Computed values

With RPBE + dilute-defect thermodynamics, we obtain for NbSi2 (niobium disilicide) (P6_222, hexagonal) (Si-rich by 0.2 at.%) (remark: the same calculation in r2SCAN missed its lab check on diffusion in compounds; a lower path may exist) an effective activation energy at 300 °C of diffusion by the Nb vacancy, formation plus migration (along c) of 4.70 eV, an effective activation energy at 300 °C of diffusion by the Si antisite-vacancy pair, formation plus migration (along c) of 3.73 eV and an effective activation energy at 300 °C of diffusion by the divacancy, formation plus migration (along c) of 5.57 eV.

Calculations on Al3Nb (I4/mmm) (0.2 at.% excess Al, D022 structure) with PBEsol + dilute-defect thermodynamics (remark: the same calculation in r2SCAN missed its lab check on diffusion in compounds; a lower path may exist) yield an effective activation energy at 300 °C of diffusion by the Nb vacancy, formation plus migration (in the basal plane) of 4.36 eV and an effective activation energy at 300 °C of diffusion by the divacancy, formation plus migration (in the basal plane) of 4.89 eV.